Simulation summary

Within r2SCAN+rVV10, CsLiNpCl6 (P-31c) is found to have an E above hull of 37 meV per atom, a cohesive energy of 3.93 eV atom⁻¹, a ρ of 3.27 g/cm3 and a spin-orbit-corrected formation energy per atom of -2.243 eV atom⁻¹.
GaZn5Ir6 (Immm) was studied in r2SCAN meta-GGA, where its volume per atom equals 13.6 Å3/atom.